At the HSE06 level, the (100) surface of monoclinic Nb2NiGe2 (C2/m) (17.1 Å film) (remark: doubtful: it includes the strain energy of another functional's geometry) shows a surface energy σ of 2.03 J m-2.
At the r2SCAN+rVV10 level, a neutral Pt vacancy (site 3 of 5) in MoCrPt14 (P4/mmm) (32-atom cell) shows a mean density of states in a window of roughly ±0.4 eV centred on E_F of 1.113 states/eV per atom, a spin polarization around the Fermi energy of 12.48 % and a highest spin magnetic moment among all atomic sites of 3.174 μB.
According to r2SCAN+D4, the V(P)^{0} defect in tetragonal Ga4PAs3 (P-4m2) (32-atom cell) (remark: doubtful) has a total spin moment m_s of the cell of 0.333 μB and a highest spin magnetic moment among all atomic sites of 0.041 μB.
According to PBEsol, Sb substituting for Se in KBiSeTe (R3m) (1 in 7) (remark: doubtful: the moment doesn't fit the electron count, so bands are partly filled on this k-mesh) has a total spin moment m_s of the cell of 0.533 μB and a highest spin magnetic moment among all atomic sites of 0.138 μB.
At the HSE12 level, the (10-11) surface of rhombohedral Sr4HgPb2 (R-3m) (9.6 Å film) (remark: doubtful: it includes the strain energy of another functional's geometry) shows a surface energy σ of 0.76 J m-2.
At the PBEsol level, the (010) surface of monoclinic MgCd2ZnO4 (C2/m) (6.3 Å film) shows a surface energy σ of 1.43 J m-2.
At the PBEsol level, cubic TmPtSb (F-43m) shows an a-axis length of 6.522 Å.
According to PBEsol, the Si(C) defect (next to 3 Ni and 6 Ti) in hexagonal TiNiC (P-62m) (1 in 9) has a mean density of states in a window of roughly ±0.4 eV centred on E_F of 0.534 states/eV per atom.